Simulation summary

- CaIrGa6 in P4/mmm: LDA (remark: doubtful: it includes the strain energy of another functional's geometry) formation energy from the elements -0.41 eV per atom
- Heusler YCu2In in Fm-3m: PBEsol formation energy from the elements -0.35 eV per atom
- NbMo2 in I4/mmm: HSE06 (remark: doubtful: it includes the strain energy of another functional's geometry) formation energy from the elements -0.13 eV per atom
- Rh3Co7 in P-6m2: PET-OMat-S (machine-learned potential) formation energy from the elements 0.04 eV per atom